First-principles data

## rhombohedral H$_{4}$MnP$_{3}$NS$_{6}$ (R3, No. 146)
PBEsol results
magnetization M: 0.33 μ_B/atom

## stannite Cu2ZnSiS4 (I-42m)
PBEsol results
remark: doubtful: it relaxed to a cell whose proportions differ from the given one's by over 8%
calculated bandgap: 1.23 eV
lab value: Cu2ZnSiS4 (α, orthorhombic): band gap = 3.04 eV